Calculated properties

| formula | case | functional | remark | result |
|---|---|---|---|---|
| clean Mo(110) | reaction BuNH2 → C4H10N* + H* (by N-H scission; BuNH2 = butylamine), supercell area of 1.12 nm² | optB88-vdW//r2SCAN+rVV10 | not checked against measurements | reaction energy with the products still adsorbed, referenced to the separated reactants -2.30 eV |
| *CH3NCH2 → *CH2NCH2 + *H over Ir(111) | - | RPBE//rev-vdW-DF2 | not checked against measurements | reaction energy with each species adsorbed separately 0.31 eV |
| *CH2CHCHCH2O → *CH2CHCHCH2 + *O over Ru(10-15) | - | optB88-vdW//rev-vdW-DF2 | not checked against measurements | reaction energy with each species adsorbed separately -1.17 eV |
| CHCHCHCCO* dissociation into CHCHCH* and CCO* on Cu(111) | - | optB88-vdW//rev-vdW-DF2 | not checked against measurements | reaction energy with each species adsorbed separately 0.25 eV |
| reaction Ni(CH2CHCH2)(Cp)* + O* → Ni(CH2CHCH)(Cp)* + OH* on Ni(111) | - | rev-vdW-DF2 | this method puts whole depositions too far uphill | reaction energy with each species adsorbed separately -1.38 eV |
| Si0.5Ge0.5(100)-(2×1), with one H on each dimer atom | etch step (*Si)2(*SiH)GeH + HCl(g) → (*Si)(*SiH)GeHCl + *SiH (HCl breaking the Ge-Si back bond), at a site where one Ge atom starts bonded to H at 1.54, Si at 2.40, Si at 2.41, Si at 2.44 Å, 1.22 nm² cell | HSE06-D3(BJ)//r2SCAN+rVV10 | not checked against measurements; one random arrangement of the alloy; other bonds change too | ΔE from the separated reactants to the product 1.59 eV |
| a-Al2O3 slab with 7.2 surface OH per nm² | reaction [C6H6N]* + Mo(MeCp)(CO)2(NO) → [C6H6N]Mo(MeCp)(CO)(NO)* + CO (Mo(MeCp)(CO)2(NO) = dicarbonyl(methylcyclopentadienyl)(nitrosyl)molybdenum) at a full inhibitor layer of aniline (bound by aniline + OH* → C6H6N* + H2O; 4.5 per nm²), less one molecule per cell,, supercell area of 1.11 nm² | optB88-vdW//r2SCAN+rVV10 | not checked against measurements; one patch of a glass that a learned potential made; the slab has a lower form | reaction energy with the products still adsorbed, referenced to the separated reactants 0.23 eV; reaction energy between isolated reactants and isolated products 0.37 eV |
| splitting of surface-bound SiF3 into surface-bound SiF2 and one fluorine adatom on the nickel/silicon-terminated (010) face of NiSi (b the shortest axis, c the longest) | - | r2SCAN+rVV10//rev-vdW-DF2 | not checked against measurements | reaction energy with each species adsorbed separately -0.42 eV |
| *WOCl4 → *WOCl3 + *Cl over W(110) | - | RPBE//rev-vdW-DF2 | this method puts whole depositions too far uphill | reaction energy with each species adsorbed separately -1.40 eV |
| amorphous SiO2 with 4.1 OH per nm² | reaction O-[C3H9Si]* + TaCl5 → O-TaCl4* + [C3H9Si]Cl at a full inhibitor layer of (dimethylamino)trimethylsilane (bound by SiMe3(NMe2) + H* → SiC3H9* + C2H7N; 2.8 per nm²), 1.45 nm² cell | r2SCAN+rVV10 | not checked against measurements; one patch of a glass that a learned potential made; the slab has a lower form | reaction energy with the products still adsorbed, referenced to the separated reactants -0.13 eV; reaction energy between isolated reactants and isolated products -0.59 eV |
| Al(CH3)F2_ads → Al(CH3)F_ads + F_ads on aluminum-terminated Al3Ti(110) | - | r2SCAN+rVV10//rev-vdW-DF2 | this method puts whole depositions too far uphill | reaction energy with each species adsorbed separately 0.51 eV |
| 4H-SiC(0001) with single-bilayer steps and hydrogen passivation everywhere but the reaction site | reaction H(g) + SiH3* → SiH2* + H2(g) (abstraction by a radical) at a surface C atom at a step's edge, co-adsorbed H on an adjacent C, slab supercell with 2.62 nm² surface area per side | ωB97M-V//r2SCAN+rVV10 | not checked against measurements | energy of the separated products relative to the separated reactants -0.56 eV; reaction energy from separated reactants to adsorbed products, before desorption -0.59 eV; energy of desorption of the gaseous product 0.03 eV |